r2SCAN+rVV10 run on hydrogen-terminated Si(001) 2×1 surface, gain peak (mostly the Si-H stretch of SiH bonded to three Si) in the infrared difference spectrum (after less before, reacting groups only, field normal to the surface, 20 cm-1 line width) of the step H* + H* → H2(g) (with one atom from each of two neighbouring top atoms that aren't dimerised (SiH-H and SiH-H); each site atom also has an outer H), cell area 2.4 nm² (remark: the product may have lower forms) finished: vibrational frequency in the harmonic approximation = 2155 cm^-1
RPBE at r2SCAN's lattice run on α-quartz silicon dioxide, F_O-C_Si pair, charge +1, C1 symmetry, local vibrational mode: the 2nd highest of 4 (remark: its lab check passed, but had no case like this) finished: vibrational frequency in the harmonic approximation = 1451 cm^-1